DFT results

Calculations on a (001)-oriented surface of UNiAs2 (P4/nmm, #129) with r2SCAN yield a workfunction of 5.0 eV. Calculations on the GaSb–In0.625Al0.1875Ga0.1875As0.375Sb0.625 heterointerface, (001) orientation, at the in-plane lattice constant of GaSb with HSE06+SOC yield a valence band offset (GaSb relative to In0.625Al0.1875Ga0.1875As0.375Sb0.625) of 0.152 eV and a calculated E_g(GaSb) of 0.589 eV. Calculations on P41212 TeO2(101) on P42/mnm FeF2(001) with r²SCAN+rVV10 yield an interfacial work of separation of 0.848 J/m2, a shortest distance across the interface of 1.99 Å and an interface dipole (ID) of -0.416 eV. With an estimate of the branch point (r²SCAN), we obtain for zinc monoarsenide (Pbca, #61) a charge neutrality level (CNL) measured from the top of the valence band of -0.12 eV. With r2SCAN, we obtain for Y2TaPd9 (P4/mmm, #123) a ΔE_f of -0.8 eV/atom. With r²SCAN+rVV10, we obtain for Pnma PdGe(011) on Pnma Mg2SiO4(100) a shortest distance across the interface of 1.95 Å and an interface dipole (ID) of 1.59 eV. With r²SCAN+rVV10, we obtain for the In(101) (I4/mmm)/MoGe2(100) (Pnma) interface an interfacial work of separation of 1.92 J/m2, a shortest distance across the interface of 2.88 Å and a contact potential of -0.986 eV. With r²SCAN+rVV10, we obtain for the Al(100) (Fm-3m)/InGaP2(001) (P-4m2) [zincblende (100)] interface, lattice match 3 a shortest distance across the interface of 2.47 Å and an interface dipole (ID) of -0.145 eV.